Calculations on Cr₅B₂Ge (space group I4/mcm) with mBEEF yield a density of states within about 0.4 eV of the Fermi level of 0.946 states/eV per atom.
With DFT-PBEsol, we obtain for the (110) surface of Mn2CoZn (space group P4mm) (8.0 Å film) (remark: doubtful) a net magnetic moment of 1.00 μB per atom.
With DFT-PBEsol, we obtain for a neutral Nb-on-Au antisite in NbAu2 (space group I4/mmm) (27-atom cell, Nb-rich) a formation energy of -0.12 eV.
Calculations on the (100) surface plane of BaIrGe (space group P4/nmm) (4.2-Å-thick slab) with DFT-HSE06 yield a work function of 2.57 eV.
Calculations on the (11-20) surface plane of Zr₄Sn₂CN (space group P-3m1) (5.0-Å-thick slab) with DFT-HSE06 (remark: doubtful: it includes the strain energy of another functional's geometry) yield a surface energy of 1.79 J/m².
With DFT-PBEsol, we obtain for Co incorporated on the Ta sublattice in M-type lutetium tantalate (substituted fraction x = 1/4) a substitution energy of 9.07 eV.
With DFT-HSE06, we obtain for a (11-20) film of IrRhNi2Al4 (about 8 Å thick ({110} on the underlying cubic axes), with Ga for the outermost Al) a density of states within about 0.2 eV of the Fermi level of 0.276 states/eV per atom.
With SCAN+rVV10, we obtain for the (0001) surface plane of Ru₆Pt (space group R-3m) (15.4-Å-thick slab) a work function of 5.20 eV.
Calculations on the (110) surface plane of AgCu₃ (space group P4/mmm) (7.6-Å-thick slab) with DFT-PBEsol yield a work function of 4.59 eV.
With PBEsol+D3(BJ), we obtain for Zn substituting for Al in In3AlAs2Sb2 (space group C2) (1 in 5) (remark: doubtful: it includes the strain energy of another functional's geometry) a substitution energy of 0.65 eV.
With rev-vdW-DF2, we obtain for the neutral Br vacancy in Sr₂TeBr₂ (space group P-3m1) (30 atoms per supercell) a net spin moment of the cell of 1 μB and a largest spin moment on one atom of 0.040 μB.
Calculations on a neutral Hf interstitial in HfZrS₂Se₂ (space group P2/m) (24 atoms per supercell) with r2SCAN+D3(BJ) yield a largest shift of a host atom of 0.120 Å.
Calculations on PtCoO2 (space group R-3m) with MS1 yield a density of states within about 0.4 eV of the Fermi level of 0.166 states/eV per atom.
Calculations on Ag incorporated on the Si sublattice in tetragonal yttrium disilicide (12.5% Ag substitution) with r2SCAN-L yield a density of states within about 0.4 eV of the Fermi level of 0.335 states/eV per atom.
Calculations on the (100) surface of Ga3Al2P3Sb2 (space group Imm2) (6.1 Å film) with DFT-r2SCAN yield a surface energy of 0.78 J/m².
Calculations on Bi incorporated on the Sc sublattice in NiAs-type scandium monotelluride (space group P6₃/mmc) (substituted fraction x = 1/18) with DFT-r2SCAN yield a substitution energy of 3.88 eV.
With r2SCAN+D3(BJ), we obtain for the neutral Si vacancy (next to 1 Mo, 2 Ru and 6 Zr) in Zr₃MoRu₂Si₃ (space group Cm) (27-atom cell, chemical potentials of the pure elements) a formation energy of 4.25 eV.
Calculations on Bi incorporated on the P sublattice in Ta₃AsP₂ (space group P-6m2) (substituted fraction x = 1/8) with AM05 (remark: doubtful: it includes the strain energy of another functional's geometry) yield a substitution energy of 4.63 eV.
With DFT-HSE06, we obtain for TiNi₉Sb₂ (space group P4/mmm) a density of states within about 0.4 eV of the Fermi level of 0.412 states/eV per atom.
With DFT-PBEsol, we obtain for SrInP (space group Pnma) a volume of 26.9 Å³ per atom.
Calculations on CdSnAsP (space group I2₁2₁2₁) with SevenNet-0 (machine-learned potential) yield a bulk modulus of 51 GPa.
With DFT-r2SCAN, we obtain for a neutral C vacancy (site 2 of 3) in Zr6C5O (space group C2/m) (36-atom cell, from the pure elements) a formation energy of 1.90 eV.
Calculations on TiNiSb (space group F-43m) with DFT-HSE06 yield a density of states within about 0.4 eV of the Fermi level of 0.651 states/eV per atom.
Calculations on a neutral Bi vacancy in Cs2AuBi (space group Cmcm) (32-atom cell) with DFT-r2SCAN (remark: doubtful) yield a net spin moment of the cell of 0.999 μB.
With SOGGA, we obtain for the (101) surface plane of MgY₈S₄ (space group I4/m) (11.0-Å-thick slab) a density of states within about 0.2 eV of the Fermi level of 0.897 states/eV per atom.
Calculations on NbTa4Mo (space group P-1) with DFT-HSE06 yield a density of states within about 0.4 eV of the Fermi level of 0.816 states/eV per atom.
With DFT (LDA), we obtain for Ca incorporated on the Ti sublattice in titanium disilicide (space group P3₂12) (substituted fraction x = 1/9) a density of states within about 0.4 eV of the Fermi level of 0.502 states/eV per atom.
Calculations on Rh₂NiInB (space group P4/mmm) with DFT (LDA) yield a density of states within about 0.4 eV of the Fermi level of 0.402 states/eV per atom.
Calculations on S incorporated on the O sublattice (site 3 of 3) in Y₃BiO₃ (space group P-1) (substituted fraction x = 1/12) with DFT-PBEsol yield a calculated gap between filled and empty levels of 0.191 eV.
With PET-MAD-S 1.6 (machine-learned potential), we obtain for the (100) surface plane of CdZn₂S₃ (space group Imm2) (9.7-Å-thick slab) a surface energy of 0.49 J/m².
Calculations on Ti2Fe (space group I4/mmm) with DFT (LDA) yield a density of states within about 0.2 eV of the Fermi level of 1.201 states/eV per atom and a mean Fermi velocity of 2.402 10⁵ m/s.
With SG4, we obtain for the (11-20) surface plane of LaScNi₂Ga₂ (space group P-3m1) (8.5-Å-thick slab) (remark: doubtful: it includes the strain energy of another functional's geometry) a surface energy of 1.55 J/m².